First-principles data

[r2SCAN+rVV10] Ru2P2S (Pbcn): theoretical density = 6.54 g cm⁻³, E_hull (compound itself excluded from the hull) = 264 meV per atom, cohesive energy (E_coh) = 5.18 eV/atom
[hybrid DFT (HSE06)] Li3MgNi3RuO8 (P2): computed Eg (direct) = 1.96 eV, theoretical density = 5.14 g cm⁻³, E_hull (compound itself excluded from the hull) = 17 meV per atom